Simulation summary

[r2SCAN] amorphous InGaZnO4, H atom (of a hydroxyl; nearest O at 0.989 and 1.70 Å; its O has Zn at 1.99 Å (which has 5 O), Ga at 2.01 Å (5 O), Zn at 2.25 Å (4 O)) at interstitial H (charge +1; as a hydroxyl; nearest metals Ga at 2.5 Å, Zn at 2.5 Å, Zn at 2.7 Å, Ga at 2.7 Å and Ga at 2.8 Å) (remark: such values missed their lab check, which had only other elements; a learned potential made the glass; includes a lasting rearrangement of the glass): NQCC C_Q for ²H = 0.216 MHz, asymmetry ηQ of the quadrupole coupling tensor = 0.04